Calculated properties

r2SCAN+rVV10 with HSE06 band edges run on BaCaZnP2 (Cmc21), interstitial H finished: ε(+/−) − E_v = 0.80 eV, E_c − ε(+/−) = 0.40 eV
hybrid DFT (HSE06) run on orthorhombic copper cadmium germanium sulfide, copper vacancy defect finished: ε(0/−) − E_v = 0.09 eV, E_c − ε(0/−) = 1.59 eV